Computed values

According to PBEsol, monoclinic Cu2MgSiSSe3 (No. 8) has a B0 of 72 GPa. At the PBEsol level, orthorhombic Pb2Sr2NaB3N6 (No. 69) shows a B0 of 81 GPa.